{"compound": "I4 Mg1 Ni1", "space_group": "P2/m, No. 10", "method": "r2SCAN+U+rVV10", "magnetic moment [μ_B/atom]": 0.00}
{"compound": "O2 Te1 V1", "space_group": "C2/m, No. 12", "method": "r2SCAN+U+rVV10", "magnetic moment [μ_B/atom]": 0.27}
{"compound": "Al2 B2 Mn5", "space_group": "Cmce, No. 64", "method": "r²SCAN", "magnetic moment [μ_B/atom]": 0.00}
{"compound": "Ir1 Te8 V3", "space_group": "C2/m, No. 12", "method": "r2SCAN+rVV10", "magnetic moment [μ_B/atom]": 0.00}
{"compound": "PdCr2S4", "space_group": "Fd-3m", "method": "r²SCAN", "magnetic moment [μ_B/atom]": 0.66}
{"compound": "La3YGe2", "space_group": "Immm", "method": "r²SCAN", "magnetic moment [μ_B/atom]": 0.00}
{"compound": "U6Ni", "space_group": "I4/mcm", "method": "r²SCAN", "magnetic moment [μ_B/atom]": 0.22}
{"compound": "C4H6MnO5", "space_group": "Pna2_1, No. 33", "method": "r2SCAN+U+rVV10", "magnetic moment [μ_B/atom]": 0.00}
{"compound": "Cr2 S4 Sc1", "space_group": "Imma, No. 74", "method": "r²SCAN", "magnetic moment [μ_B/atom]": 1.00}
{"compound": "Ir1 Ni1 Rh2", "space_group": "I4/mmm, No. 139", "method": "r²SCAN", "magnetic moment [μ_B/atom]": 0.00}
{"compound": "Fe1 Nb3 Se6", "space_group": "P6_322, No. 182", "method": "r²SCAN", "magnetic moment [μ_B/atom]": 0.00}
{"compound": "Cu1 Fe1 Ni2", "space_group": "I4/mmm, No. 139", "method": "r²SCAN", "magnetic moment [μ_B/atom]": 1.06}